Crystal; Space group; System; Method; Remark; Result
bare β-Ga2O3(010); -; ordered monolayer of the carboxylic acid C19H38O2 (R-COOH → RCOO* + H*, R = octadecyl, H* on a surface anion), 4.37 molecules per nm², 3 per cell; rev-vdW-DF2; -; "number of gauche defects in the tails 0 per cell; average number of molecule–surface bonds 1.67 per molecule; mean bonding distance between oxygen in the molecule and gallium in the surface 1.99 angstrom"
CoSi2; Fm-3m; O trapped at a vacancy of Si, O next to 1 Si and 2 Co; r²SCAN; not checked against measurements; "binding energy of interstitial oxygen to the vacancy excluding ZPE (positive for attraction) 0.42 eV; ZPE-corrected binding energy of interstitial oxygen to the vacancy (positive for attraction) 0.42 eV"
SiO2(101) (α-cristobalite), 4.9 nm⁻² single silanols + 4.9 nm⁻² added HCl; -; one impact of a neutral 25 eV Ar atom, incident along the normal, aimed at a point 0.1 Å from the highest Si atom, on a line that passes 1.42 Å from Cl 2.3 Å above the top and 0.07 Å from H 0.8 Å above the top, slab at 0 K; r2SCAN molecular dynamics; "not checked against measurements; the total energy wasn't well conserved; one trajectory, not a mean"; "kinetic energy of the scattered Ar 0.46 eV; percentage of initial kinetic energy retained by the reflected argon 1.8 %; kinetic energy of the HCl (loose before the impact) ejected from the front (the lower of its 2 distinct values) 1.90 eV; kinetic energy of the HCl (loose before the impact) ejected from the front (the higher of its 2 distinct values) 1.93 eV; rotational and vibrational kinetic energy of the HCl (loose before the impact) ejected from the front (as it comes clear, the lower of its 2 distinct values) 0.02 eV; rotational and vibrational kinetic energy of the HCl (loose before the impact) ejected from the front (as it comes clear, the higher of its 2 distinct values) 0.19 eV"
monoclinic HfO2; -; interstitial H atom neighboring an O self-interstitial, net spin 1 μB at charge -2 and 0 μB at charge -3, in a metastable form at charge -2; HISS; "one charge is never the lowest (negative U); the pair isn't bound at some charges; such values missed their lab check"; "vertical emission energy for radiative electron capture at charge state -2 0.99 eV; E_abs for electron photoemission to the conduction band from q = -3 (vertical) 4.89 eV"
ZnO(0001) (wurtzite, hydroxylated, 5.6 bridging OH/nm²); -; "surface O atom (bonded to 2 Zn, and to Ga of the adsorbate; 0.2 Å above the adsorbate-free surface's top heavy atom) beside the adsorbed product of the step O-GaMe2* + H2O → O-GaMe(OH)* + CH4 (earlier: GaMe3 binds at O-H and loses Me as CH4), coverage 0.92 per nm²"; r2SCAN on r2SCAN+rVV10 geometries; "the slab has an unscreened polarization field; the product may have lower forms"; "ground-state Bader charge of O -1.28 e; final-state Bader charge of O, including the core-hole charge -0.79 e"
aqueous cleavage of the Si-O bond of Si(OSi(OH)3)(OH)2-OSi(OH)3 (a cluster model of SiO2) by water (helped by H3PO4); -; 3 further explicit waters, etchant at 1 mol/L, associative path; PBE0-D3(BJ)/SMD//B3LYP-D4; this method missed its lab check; "Gibbs free energy of the reactant complex relative to the separated reactants at 25 °C -7.5 kJ mol⁻¹; free energy of the adduct intermediate relative to the isolated reactants at 25 °C 48.9 kJ mol⁻¹; G_rel of the second TS (Si–O bond rupture with 2 H transfers, 25 °C, isolated reactants = 0) 66.7 kJ mol⁻¹; relative Gibbs energy of the post-reaction complex (25 °C, separated reactants as zero) 8.8 kJ mol⁻¹"
gas-phase protolysis Ni(CH2CHCH2)Cp + CH3CH2OH → Ni(CH3CH2O)Cp + CH3CHCH2; -; -; ωB97X-D3(BJ); -; "r(Ni–O) for the bond formed in the first product 1.74 angstrom; Mayer bond order between the newly bonded Ni and O atoms in the first product 0.98; q_Ni (Hirshfeld, product 1) 0.30 e; H–C internuclear separation for the new bond in the second-listed product 1.10 angstrom; Mayer bond order of the new H-C bond in the second product 0.96"
outward migration of H at the tetragonal MoSi2(110) surface with mixed Mo/Si termination; -; the most weakly bound atom of an adsorbed layer of 9.3 H atoms/nm² (5 per cell), with the others left on the surface, from its most stable site 2.15 to 4.3 Å deep to that up to 2.15 Å deep, no tunneling; r2SCAN+rVV10 + harmonic transition-state theory on rescaled rev-vdW-DF2 geometries and vibrations; not checked against measurements; "log₁₀ rate constant (s⁻¹) at 200 °C 8.2; log₁₀ rate constant (s⁻¹) at 300 °C 9.1; log₁₀ rate constant (s⁻¹) at 400 °C 9.7"
amorphous Ga-Zn oxide (Ga:Zn = 1:2); -; "Zn atom (bonded to 4 O; 3.11 Å from the defect) at an O vacancy (charge +2; the missing O was bonded to 1 Ga and 2 Zn; nearest metals Zn at 2.3 Å, Zn at 2.6 Å, Ga at 2.9 Å, Zn at 3.1 Å and Zn at 3.1 Å)"; HSE06 on r2SCAN geometries; "such values missed their lab check; a learned potential made the glass; the sign means little, as η is near 1"; ⁶⁷Zn quadrupolar coupling constant C_Q 17.5 MHz
hexagonal GaN; -; Li replacing Ga neighboring O replacing N, charge +1, spin 1, about C1 symmetry, nucleus: Ga with 4 N at 1.93 to 1.95 Å, 1.95 Å from the atom with the most spin, the highest in isotropic coupling's size of 3 such; DD-PBE0 on HSE06 geometries; -; "⁶⁹Ga quadrupole coupling constant 13.0 MHz; atomic spin population (Voronoi partitioning) -0.003 electrons"
one Sn adatom on the H-saturated 4H-SiC(0001) surface, a single H on each topmost Si atom; -; -; GGA-PBEsol; the same calculation in r2SCAN+rVV10 missed its lab check on metal adatoms; adatom binding energy relative to the free atom (negative = bound) -0.515 eV
Ni3Si; Pm-3m; interstitial Cl atom, most stable site, Cl taken from HCl with release of H2; r2SCAN+rVV10 on rescaled r2SCAN geometries; "not checked against measurements; the small cell strains the interstitial, raising its energy"; "E_sol (no ZPE) 7.50 eV; ZPE-corrected solution energy (ZPE from r2SCAN) 7.52 eV"